When Mg on Hf's site next to Ti on Hf's site in monoclinic HfO2 [P21/c] (charge -1, spin 1/2, about C1 symmetry, nucleus: Hf with 7 O at 2.03 to 2.23 Å, 2.17 Å from the atom with the most spin) is calculated with HSE06 (remark: this charge is never the stable one; the isotropic part lacks core polarization), the isotropic component of the ¹⁷⁷Hf hyperfine tensor is -18.8 MHz and the ¹⁷⁷Hf anisotropic hyperfine parameter b (A∥ = a + 2b) is -0.83 MHz.